First-principles data

## monoclinic V2WO8 (Cm)
r²SCAN results
average volume per atom: 13.0 Å^3/atom

## tetragonal ordered AlP0.5As0.5 (P-4m2), P = 4 GPa
PET-MAD-S 1.6+D3(BJ) (machine-learned potential) results
average volume per atom: 20.4 Å^3/atom

## orthorhombic Ti3Fe (Immm)
PBEsol results
average volume per atom: 14.4 Å^3/atom

## triclinic Hf3STe2Se3 (P1)
rVV10 results
average volume per atom: 27.7 Å^3/atom

## TaP (I41md)
MACE-MPA-0 (machine-learned potential) results
average volume per atom: 15.5 Å^3/atom

## tetragonal Ca6MgCd3InGa (I4mm)
PBEsol results
average volume per atom: 26.8 Å^3/atom

## HfRhBi (F-43m)
PET-OMat-S (machine-learned potential) results
average volume per atom: 22.1 Å^3/atom

## orthorhombic TiPdZn2 (Imm2)
WC results
average volume per atom: 14.2 Å^3/atom